Simulation summary

Task: estimate the a fit to the RPA's screening (on r2SCAN's bands) result for orthorhombic LiAl3SnSb2 [Imm2, no. 44].
Answer: screening parameter μ 1.12 Å⁻¹

Task: estimate the r2SCAN result for monoclinic Lu2Sc4SiS5 [Cm, no. 8].
Answer: E_form -1.9 eV per atom

Q: What does HSE06, on the structure from r2SCAN+rVV10 give for trigonal SbAsTe2Se [P3m1, no. 156]?
A: The ε∞ (HSE06) is 26.28.

Q: What does r2SCAN+rVV10, with independent particles give for cubic CaPt3S4 [Pm-3n, no. 223]?
A: The thin-film extinction coefficient (k) at λ = 248 nm is 1.42 and the real part of the film's complex refractive index at 248 nm is 2.33.

Task: estimate the r2SCAN result for the (100) surface of cubic LiNi4Be3 [Im-3m, no. 229] (spin-unpolarized).
Answer: surface energy 2.4 J/m^2

Q: What does r2SCAN give for the (31-1) surface of monoclinic U2Fe2C3 [C2/m, no. 12]?
A: The surface energy is 1.4 J/m^2.

Task: estimate the PBEsol result for tetragonal BaRh2Ge2 [I4/mmm, no. 139].
Answer: volume per atom 20 Å³ per atom

Task: estimate the AMSET without the carriers' screening of phonons (r2SCAN's bands fitted to HSE06's, with spin-orbit coupling) result for orthorhombic InS [Pnnm, no. 58].
Answer: μp at 900 K from AMSET 7 cm²/(V s), p-type PF_max (AMSET, 900 K) 6.3 μW/(cm K²), Seebeck coefficient calculated with AMSET at 900 K and a hole concentration of 10¹⁹ cm⁻³ 433 uV/K, figure of merit zT at 900 K and optimal hole doping, using an assumed value of κl 0.46, second-best-axis μp at 900 K computed with AMSET 7 cm²/(V s) and intrinsic hole–polar-phonon scattering rate at 900 K 289.6 per ps

Task: estimate the r2SCAN result for orthorhombic BeSiO3 [Ibam, no. 72].
Answer: fraction of the positive contribution to thermal expansion canceled by modes with negative Grüneisen parameters at 300 K (r2SCAN) 9 % and fully quasi-harmonic mean linear thermal expansivity at T = 300 K computed with r2SCAN 3.6 10⁻⁶/K

Q: What does Boltzmann equation in PET-MAD, on a structure that the potential relaxed and DFT didn't give for tetragonal K2MgV2O7 [P-421m, no. 113] (temperature: 300)?
A: The isotropic average of the lattice thermal conductivity κl at 300 K from MLP-based BTE calculations is 1.03 W/m·K, the κL along the highest-κL direction (BTE, MLIP, 300 K) is 1.26 W/m·K, the MLIP-BTE phonon thermal conductivity at 300 K, minimised over all directions is 0.59 W/m·K, the ratio of maximum to minimum directional lattice thermal conductivity at 300 K from the Boltzmann transport equation with a machine learning interatomic potential is 2.14, the direction-averaged LTC in the isotopically pure limit at 300 K (MLP-based phonon BTE) is 1.04 W/m·K and the phonon ⟨Γ/ω⟩ at 300 K (MLIP, BTE) is 7.49 %.

Q: What does r2SCAN+U give for monoclinic FeGaRh2O6 [Pc, no. 7]?
A: The E_form is -1.4 eV per atom.

Task: estimate the r2SCAN, of the electrons alone, at long wavelengths result for CaZrSiF2 [P3m1].
Answer: optical birefringence 1.446 and refractive index 3.213